Q: What does DD-PBE0 on HSE06 geometries give for the Li-Al pair (Li$_\text{Ga}$–Al$_\text{Ga}$) in beta-gallium(III) oxide (charge +1, spin 3/2, on the Ga site with 4 O at a mean 1.84 Å and the Ga site with 6 O at a mean 2.00 Å, about C1 symmetry, nucleus: Ga with 4 O at 1.82 to 1.89 Å, 3.64 Å from the atom with the most spin) (remark: the ground state is unsure; the sign means little, as η is near 1)?
A: The nuclear quadrupole coupling constant (NQCC) of gallium-69 is 24.1 MHz.

Task: estimate the r2SCAN on HSE06 geometries result for the F-Mn pair (F$_\text{i}$–Mn$_\text{Ga}$) in wurtzite gallium(III) nitride (charge 0, spin 3/2, about Cs symmetry, nucleus: Ga with 4 N at 1.94 to 1.98 Å, 3.22 Å from the atom with the most spin, mean of 2 alike).
Answer: nuclear quadrupole coupling constant (NQCC) of gallium-69 8.23 MHz and net spin within the atom's Voronoi cell 0.008 electrons